Calculated properties

r2SCAN+rVV10 predicts that the band of the bend of OH bonded to Si (mixed with the rock of CH3 bonded to C; antisymmetric N-C stretch of CH2 bonded to C and N; the higher in wavenumber of 2 such; one mode per cell) at the reacting site after the step O-SiMe3* + SiH2(NEt2)2 → O-SiH2(NEt2)* + SiMe3(NEt2) (earlier: SiMe3(NMe2) binds at O-H and loses NMe2 as HNMe2) on α-cristobalite SiO2(101) with a single-silanol density of 4.9 nm⁻² (cell covering 1.6 square nanometres) (remark: such values missed their lab check in r2SCAN+rVV10; the product may have lower forms) has a harmonic frequency of 1078 cm^-1.